Formula, Space group, System, Method, Remark, Result
monoclinic hafnium dioxide, No. 14, "complex of the F interstitial and F on the O site (F_i–F_O), global-minimum configuration found for each charge state", HSE06 hybrid DFT, the supercell may bias an open shell's anisotropy; not checked against measurements, "dΔE_f/dε for (001) in-plane biaxial strain (positive in tension), q = -1, ε_F = 0 at the VBM -48 meV/%; dE_f/dε (uniaxial stress ∥ [100], tensile ε > 0, q = -1, E_F = E_VBM) -31 meV/%"
InGaZnO4, P2/m, "N on O's site next to a vacancy of O, with its cations ordered, in its lowest form at each charge", r2SCAN meta-GGA, the pair may not be bound; the supercell may bias an open shell's anisotropy; not checked against measurements, "dΔE_f/dε for (001) in-plane biaxial strain (positive in tension), q = +2, ε_F = 0 at the VBM 40 meV/%; dE_f/dε (uniaxial stress ∥ [100], tensile ε > 0, q = +2, E_F = E_VBM) -5 meV/%"